{"compound": "Al2AuTi", "space_group": "P4/mmm, tetragonal", "method": "HSE03", "mean density of states in a window of roughly ±0.4 eV centred on EF [states/eV per atom]": 0.391}
{"compound": "Al3AuY3Si2", "space_group": "P-62m, hexagonal", "system": "(10-10) face, slab thickness = 12.0 Å", "method": "mBEEF", "work function Φ [eV]": 3.0}
{"compound": "Pb3Zr2TiO9", "space_group": "P3m1", "system": "neutral Li interstitial, 30-atom cell, from the pure elements", "method": "r2SCAN+rVV10", "remark": "doubtful: it includes the strain energy of another functional's geometry", "defect formation energy [eV]": 0.0}
{"compound": "SrSiVBiO8", "space_group": "P3, trigonal", "method": "hybrid DFT (HSE06)", "calculated bandgap [eV]": 3.2}
{"compound": "Rh2O3(II)-type Fe2O3", "system": "Ni on the Fe site, 1/16 substitution", "method": "hybrid DFT (HSE06)", "remark": "doubtful: the run may have ended in a false, metastable or unconverged electronic or spin state", "calculated max. energy gap near EF [eV]": 1.670, "calculated gap between the highest occupied and lowest unoccupied levels [eV]": 1.670, "total magnetization of the cell [μ_B]": 52, "maximum local spin moment [μ_B]": 4.152, "expt.": "undoped Fe2O3 (hematite, R-3c): band gap 2.2 eV (direct)"}
{"compound": "PtFe4", "space_group": "I4/m, tetragonal", "system": "(110) face, slab thickness = 9.2 Å", "method": "EAM (force field)", "surface energy [J m⁻²]": 2.1}
{"compound": "Al3Ga7", "space_group": "P-1, triclinic", "system": "Ge on the Ga site (site 4 of 4), 1/28 substitution", "method": "SevenNet-0 (machine-learned potential)", "substitutional energy [eV]": 0.3}
{"compound": "CrMoC2", "space_group": "P-3m1, trigonal", "method": "hybrid DFT (HSE06)", "mean density of states in a window of roughly ±0.4 eV centred on EF [states/eV per atom]": 0.353}
{"compound": "WTaSe4", "space_group": "Pmma, orthorhombic", "system": "neutral W vacancy, simulation box of 24 atoms", "method": "rev-vdW-DF2", "remark": "doubtful: the cells may differ in a second way, such as a distortion that only some of them made, so their differences needn't come from the stated change", "mean density of states in a window of roughly ±0.4 eV centred on EF [states/eV per atom]": 0.427}
{"compound": "TiNi6Si4", "space_group": "P-6m2, hexagonal", "method": "r2SCAN-L", "remark": "doubtful: it includes the strain energy of another functional's geometry", "heat of formation [eV per atom]": -0.5}
{"compound": "InScRb2Cl6", "space_group": "R-3, rhombohedral", "system": "neutral Rb vacancy, 30-site supercell, all Δμ = 0 relative to the elemental phases", "method": "DFT-PBEsol", "defect formation energy [eV]": 3.8}
{"compound": "CuPtCo", "space_group": "I4mm, tetragonal", "system": "(110) face, slab thickness = 11.3 Å", "method": "DFT (r2SCAN)", "remark": "doubtful: it includes the strain energy of another functional's geometry", "surface energy [J m⁻²]": 2.0}
{"compound": "Pd8Rh", "space_group": "I4/mmm, tetragonal", "system": "(100) face, slab thickness = 8.2 Å", "method": "r2SCAN+SOC", "mean density of states in a window of roughly ±0.2 eV centred on EF [states/eV per atom]": 2.179}
{"compound": "Pd3Pt3Rh", "space_group": "R-3, rhombohedral", "system": "(0001) face, slab thickness = 9.0 Å", "method": "DFT-PBEsol", "work function Φ [eV]": 5.5}
{"compound": "CoCu3Ni", "space_group": "Cm", "method": "DFT-PBEsol", "heat of formation [eV per atom]": 0.1}
{"compound": "Pd4Rh", "space_group": "R-3m, rhombohedral", "system": "neutral Pd vacancy (next to 12 Pd), Pd-rich limit, 35-atom supercell", "method": "r2SCAN+SOC", "remark": "doubtful: it includes the strain energy of another functional's geometry", "defect formation energy [eV]": 1.3}
{"compound": "SbAlTe3", "space_group": "P-1", "method": "N12-SX", "calculated max. energy gap near EF [eV]": 0.386, "calculated gap between the highest occupied and lowest unoccupied levels [eV]": 0.386}
{"compound": "Lu4Ru7Ge6", "space_group": "Im-3m", "system": "neutral Ru-on-Lu antisite, 34-atom cell, from the pure elements", "method": "PET-MAD-S 1.6 (machine-learned potential)", "defect formation energy [eV]": 2.9}
{"compound": "Hg2ZnCdSTe3", "space_group": "Amm2, orthorhombic", "method": "B3LYP", "V/N [Å^3/atom]": 33}
{"compound": "WV2", "space_group": "P63/mmc, hexagonal", "method": "DFT (r2SCAN)", "mean density of states in a window of roughly ±0.4 eV centred on EF [states/eV per atom]": 0.706}
{"compound": "Mg2Cd2S3Te", "space_group": "R3m", "method": "hybrid DFT (HSE06)", "a-axis length [angstrom]": 4.214, "c-axis lattice parameter [angstrom]": 41.50, "D_calc [g/cm³]": 3.881, "⟨dNN⟩ [angstrom]": 2.537, "shortest interatomic contact [angstrom]": 2.445}
{"compound": "PbAgCsF6", "space_group": "P312, trigonal", "system": "neutral Li interstitial defect, 27-site supercell, all Δμ = 0 relative to the elemental phases", "method": "SevenNet-l3i5 (machine-learned potential)", "defect formation energy [eV]": -3.3}
{"compound": "Al3Ti2Mo", "space_group": "Pm, monoclinic", "method": "MS-PBEl", "mean density of states in a window of roughly ±0.4 eV centred on EF [states/eV per atom]": 0.717}
{"compound": "h-Al2Ti", "system": "Si on the Al site (site 1 of 3), 1/24 substitution", "method": "DFT-PBEsol", "mean density of states in a window of roughly ±0.4 eV centred on EF [states/eV per atom]": 0.471}